DFT results

Crystal  Symmetry  System  Method  Remark  Result
hydroxylated (101) face of α-cristobalite (SiO2) bearing 4.9 Q³ silanols per nm²  -  etch step (*O)SiF3 + MeOH(g) → *OH + SiF3(OCH3)(g) (MeOH breaking the last Si-O back bond; once the site has reacted with 2 HF), 1.63 nm² supercell  HSE06-D3(BJ)//r2SCAN+rVV10  r2SCAN+rVV10 missed its lab check on barriers; a higher saddle may lie on the way; the saddle covers only a later part of the step; the saddle covers only part of the step  reverse barrier height measured from the adsorbed product state 0.97 eV
electron-induced loss of a singly charged fluorine cation from gas-phase Mo(SiH3)F5 leaving neutral Mo(SiH3)F4 and 2 free electrons  -  -  r2SCAN-D4//ωB97X-D3(BJ)  not checked against measurements  thermochemical reaction threshold ΔE(0 K) 21.38 eV
Cl at the [001] Σ13 (510) symmetric tilt grain boundary in fcc Cu  -  areal solute density 1/0.98 nm⁻²  DFT (r2SCAN)  only its sign was checked against measurements  change in Griffith work of interfacial separation per solute atom (Rice-Wang, negative if embrittling), solute at the energetically preferred site on either fracture surface -2.83 eV; change in work of separation per unit area (solute at its most stable site on either fracture surface) -0.46 J/m²
4H-SiC  P63mc  F on C's site next to a vacancy of Si, on the hexagonal site of C and the quasi-cubic site of Si, net spin 0 μB at charge -1 and 1 μB at charge -2, in a metastable form at charge -2  HISS  -  mass-weighted structural difference ΔQ = (Σ mi ΔR_i²)^½ between charge states -1 and -2 1.78 amu^½ Å; largest atom displacement on changing charge state, -1/-2 0.35 Å
near-interface O vacancy in SiO2/4H-SiC(11-20)  -  0.0 Å into the amorphous SiO2 from interface 1, total charge 0, reaction: Si-Si + H2 → Si-H + H-Si  r2SCAN+rVV10 + transition-state theory with a kT/h prefactor  one path at one site in one model; may include a change elsewhere in the stack; the reactants have a lower arrangement; not checked against measurements  decadic logarithm of the forward rate constant in 1/s, corrected for zero-point energy, at 125 °C -10.0; decadic logarithm of the forward rate constant in 1/s, corrected for zero-point energy, at 400 °C -0.4
unsupported (001) nanosheet comprising 6 cationic layers of orthorhombic Pca21-Hf0.5Zr0.5O2  -  polar axis c, Hf and Zr in alternate planes, at +3% biaxial strain, bare, faces named by its polarization as cut  HSE06 on r2SCAN+rVV10 geometries  not checked against measurements; the film left that phase as it relaxed, and what it became depends on the search; the k-mesh can miss a band edge  ionization potential E_vac − E_VBM at the positively polarized surface 8.31 eV; IP (P⁻ surface) 8.31 eV; electron affinity χ of the positively poled surface 3.31 eV; depth of the conduction band minimum below the vacuum level of the negative polar face 3.31 eV; calculated E_gap (counting any surface states) 5.00 eV
amorphous InGaZnO4 of low density (4.75 g/cm³)  -  Zn atom (bonded to 4 O; 1.66 Å from the defect) at an O vacancy (charge +2; the missing O was bonded to 1 In, 1 Ga and 1 Zn; nearest metals Zn at 1.7 Å, In at 2.3 Å, Ga at 2.3 Å, Ga at 3.3 Å and Zn at 3.5 Å)  LAK on r2SCAN geometries  such values missed their lab check; a learned potential made the glass  QCC C_Q for Zn-67 -24.7 MHz
β-trisilicon tetranitride  -  substitutional Ge impurity at the Si site adjacent to a substitutional O impurity at the N site (Ge(Si)–O(N)), charge -1, on the N site with 3 Si at 1.73 Å, atom: Ge with 3 N at 1.95 to 2.01 Å, part of the defect  PBEsol ΔSCF on r2SCAN geometries  such values missed their lab check  Ge 2p core-level shift with respect to Ge_Si in the 0 charge state -2.20 eV
the reaction Mo(CH2CHCH2)Cp(CO)2* → Mo(CH2CHCH2)Cp(CO)* + CO* on Mo(110) precovered with 1.7 (Cp) per nm²  -  1.75 nm² cell  harmonic transition-state theory on r2SCAN+rVV10//rev-vdW-DF2  the same calculation in rev-vdW-DF2 missed its lab check on clean surfaces' barriers; an adsorbed state may be short-lived; may be too fast, as any rise to the separated fragments isn't counted  log₁₀ of the forward rate constant kf (s⁻¹) at 200 °C 8.9; log₁₀ of the forward rate constant kf (s⁻¹) at 300 °C 9.6; log₁₀ of the forward rate constant kf (s⁻¹) at 400 °C 10.0
monoclinic ZrO2  P21/c  interstitial O, charge 0, on the O site with 3 Zr at 2.05 to 2.16 Å, atom: O with 1 O at 1.48 Å and 3 Zr at 2.17 to 2.30 Å, bonded to the defect's own O  DFT (r2SCAN)  -  O Bader charge q (ground state) -0.71 e; defect-induced change in the Bader charge on oxygen 0.59 e
gaseous HfFCl2  -  name: dichlorofluorohafnium  CCSD(T)//ωB97X-D3(BJ)  not checked against measurements  IP_vert 8.12 eV; ionization energy (adiabatic) 7.89 eV; VEA 1.38 eV; electron affinity (adiabatic) 1.43 eV; VDE of the anion 1.55 eV
cassiterite (tin(IV) oxide)  -  Sn-site vacancy (V(Sn)), charge -1, spin 1/2, about C1 symmetry, nucleus: Sn with 6 O at 1.95 to 2.10 Å, 4.43 Å from the atom with the most spin  PBEsol on HSE06 geometries  the state is in doubt  ∫(ρ↑ − ρ↓) dV over the atom's Voronoi cell 0.000 electrons
silicon (100) surface, 2×1 dimer reconstruction, with one hydrogen atom on each dimer atom  -  reaction Si-H* + Mo(NMe2)4 → Si-Mo(NMe2)3* + HNMe2 (Mo(NMe2)4 = tetrakis(dimethylamido)molybdenum), 1.18 nm² surface unit cell  rev-vdW-DF2//r2SCAN+rVV10  r2SCAN+rVV10 missed its lab check on barriers; a higher saddle may lie on the way  transition-state level, with the zero of energy at the separated reactants 0.00 eV
amorphous indium zinc oxide with an atomic In:Zn ratio of 1:1  -  O atom (bonded to 3 In and 1 Zn; to 2 In and 1 Zn without the defect; 3.68 Å from the defect) at interstitial H (charge +1; as a hydroxyl; nearest metals In at 2.6 Å, Zn at 2.6 Å, In at 2.7 Å, In at 2.9 Å and In at 3.0 Å)  DFT (r2SCAN)  not checked against measurements; a learned potential made the glass; includes a lasting rearrangement of the glass; without the cell's charged background, about 0.2 eV higher per unit of positive charge; with the core hole its sign may differ  O 1s binding energy shift in the initial-state approximation, relative to the O mean in the pristine film -0.16 eV; initial-state O 1s core-level binding energy shift relative to the same atom in the defect-free structure 0.32 eV
Σ17 (223)[1-10] symmetric tilt grain boundary in L12 Al3Sc  -  -  PBEsol + Landauer transport  the same calculation in r2SCAN missed its lab check on pure metals' clean boundaries  Sharvin-corrected specific resistance 1.55 fΩ m²; mean reflection coefficient for electrons 46.3 %; specific Landauer conductance (per unit area) 0.2982 ×10¹⁵ S/m²
CH3CH(CH3)C(CH3)CH3_ads on ruthenium (10-11)  -  -  rev-vdW-DF2  this method missed its lab check  formation energy referenced to gas-phase CH4 and H2 2.97 eV
perovskite SrTiO3 with 1 Zn substituting for Ti and 1 O vacancy per 8 formula units  -  lowest-energy configuration found, zero stress, space group P1, pseudocubic axes a ≤ b ≤ c, single-domain response at 0 K and constant strain  r2SCAN+rVV10 with PBEsol's Born charges and ε∞  this method missed its lab check; the cell is polar, so this may be a frozen ferroelectric's response; its symmetry isn't settled; omits the quantum motion that keeps real SrTiO3 non-polar  c-axis large-signal dielectric constant κ for a ±1 MV/cm field swing 169; change in c-axis polarization on applying 1 MV/cm along c with the stiffer polarity 14.55 μC/cm²; dielectric energy density at 1 MV/cm along the stiffer of the ±c directions 4.51 J/cm³; change in c-axis polarization on applying 1 MV/cm along c with the softer polarity 15.17 μC/cm²; U_stored (E = 1 MV/cm, E ∥ c, softer polarity) 4.52 J/cm³
gas-phase reaction WHCl4 → WCl3 + HCl  -  -  PBE0-D3(BJ)  not checked against measurements  enthalpy of reaction at 298 K 128.7 kJ/mol; molar reaction entropy Δ_rS_m at 298 K and 1 bar 141 J/(mol K)
β-gallium sesquioxide  -  substitutional Cr impurity at the Ga site (Cr(Ga)), at the 4i position with 6 O nearest neighbours, average bond length 2.00 Å, with elemental reservoirs  rev-vdW-DF2 with HSE06 band edges  not checked against measurements  defect formation enthalpy with the Fermi energy at midgap -0.37 eV; favored charge state for the Fermi level at the gap center 1 e
an antiparallel bilayer of CdBr2 on InSe in AbbA CbA stacking  -  sites lettered from the bottom, anions in capitals, strained to a common lattice  rev-vdW-DF2  not checked against measurements  E_VBM − E_vac (top side) -6.075 eV; E_CBM − E_vac (top side) -4.662 eV
clean (010)-oriented NiSi surface (Pnma convention, b shorter than a and c)  -  C atom (bonded to 3 H and Al) of intact adsorbed AlMe2Cl, at a coverage of 0.89/nm²  PBEsol ΔSCF on r2SCAN+rVV10 geometries  not checked against measurements; the thin slab distorts; the surface is metastable, as it has a lower form; at best metastable, as a reacted form is lower  chemical shift of the carbon 1s binding energy relative to carbon bound to 3 H and Al in vapour-phase dimethylaluminium chloride, after adding the work function that the surface has before adsorption -1.62 eV
OH⁻-induced rupture of the Si–Si bond in the model SiGeSn cluster Si(SiH3)(SnH3)(OH)-SiH3 in water  -  3 additional explicit water molecules, 1 M etchant, associative mechanism  r2SCAN-D4/SMD//B3LYP-D4  this method missed its lab check; in ωB97M-V/SMD it lies below a neighboring minimum, so is no barrier from that side  ΔG(TS2, Si–Si cleavage) vs. separated reactants at 25 °C 23.7 kJ/mol
loss of one Br atom from adsorbed MoOBr2 to the surface, forming MoOBr* and Br*, on Si-terminated MoSi2(112) in the tetragonal phase  -  -  optB88-vdW//rev-vdW-DF2  this method puts whole depositions too far uphill  ΔE of reaction with adsorbates at infinite separation -0.64 eV
polar orthorhombic (Pca21) Hf0.5Zr0.5O2 with Mn on 9.38% of the cation sites and compensating vacancies on 4.69% of the O sites  -  zero stress, single Zr15Hf14Mn3O61 SQS, single domain, axis 1 ∥ long axis, axis 3 ∥ P (fluorite reference)  DFT (LDA)  not checked against measurements; the gap is narrow, which makes responses unsure  piezo coefficient d33 -3.4 pm/V; piezo coefficient d31 4.7 pm/V; piezo coefficient d32 -4.0 pm/V; piezo coefficient d15 5.1 pm/V; piezo coefficient d24 16.6 pm/V; d33,f of a substrate-clamped film along the c axis -3.25 pm/V
the gas-phase dissociative electron attachment e⁻ + GeBr3I → GeBr3 + I⁻  -  -  r2SCAN-D4//ωB97X-D3(BJ)  not checked against measurements  thermochemical reaction threshold ΔE(0 K) -0.69 eV
Ni  Fm-3m  interstitial N, ferromagnetic, most stable site, N next to 6 Ni, N taken from NH3 with release of H2  r2SCAN on rescaled RPBE geometries  the same calculation in RPBE missed its lab check on heats of solution; this functional tends to overestimate metals' moments  heat of solution without zero-point correction 2.13 eV; solution energy including RPBE zero-point energy 1.71 eV
isolated system of one neutral chlorine atom and one neutral cadmium atom  -  lowest state found, referenced to the free atoms  scalar-relativistic r2SCAN  not checked against measurements  interatomic potential at 0.7 Å 520.8 eV; interatomic potential at 0.8 Å 309.5 eV; interatomic potential at 0.9 Å 188.9 eV; interatomic potential at 1 Å 119.5 eV; interatomic potential at 1.1 Å 77.80 eV; interatomic potential at 1.2 Å 51.30 eV
amorphous indium zinc oxide with an atomic In:Zn ratio of 1:3  -  O atom (bonded to 4 Zn at 1.89 to 2.02 Å), no defects, quench #3  LAK on r2SCAN geometries  such values missed their lab check; a learned potential made the glass  ¹⁷O quadrupolar coupling constant C_Q 1.85 MHz
S on Se's site in free-standing monolayer 1T-PtSe2  -  -  hybrid DFT (HSE06)  such sites, shapes and spins missed their lab check  μ_spin, net, at charge 0 0.0 Bohr magnetons; S–Pt bond length to the nearest neighbor (q = 0) 2.40 Å; Bader charge of S for the defect in charge state 0 -0.31 e
rhodium aluminide  Pm-3m  freestanding (111) thin film (t = 3.01 nm), conduction along [10-1] at 300 K, 35 layers of atoms, each face ending in aluminum  DFT (r2SCAN)  not checked against measurements  width-normalised ballistic conductance for a chemical potential shift of -0.2 eV 15.4 G₀/nm; width-normalised ballistic conductance for a chemical potential shift of -0.1 eV 15.5 G₀/nm; width-normalised ballistic conductance for a chemical potential shift of +0.1 eV 14.6 G₀/nm; width-normalised ballistic conductance for a chemical potential shift of +0.2 eV 15.6 G₀/nm
a-In–Ga–Zn–O with cation ratio In:Ga:Zn = 4:2:3  -  O atom (bonded to 2 In and 2 Zn; 2.87 Å from the defect) at an O vacancy (charge +2; the missing O was bonded to 2 In, 1 Ga and 1 Zn; nearest metals Ga at 2.0 Å, In at 2.1 Å, In at 2.5 Å, Zn at 2.6 Å and Zn at 3.2 Å)  DFT (r2SCAN)  not checked against measurements; a learned potential made the glass; without the cell's charged background, about 0.2 eV higher per unit of positive charge; with the core hole its sign may differ  O 1s binding energy shift in the initial-state approximation, relative to the O mean in the pristine film -0.49 eV; initial-state O 1s core-level binding energy shift relative to the same atom in the defect-free structure 0.18 eV
reaction SbH2I⁺(g) → SbH2⁺(g) + I(g)  -  -  ωB97M-V//ωB97X-D3(BJ)  not checked against measurements  0 K dissociation energy 1.53 eV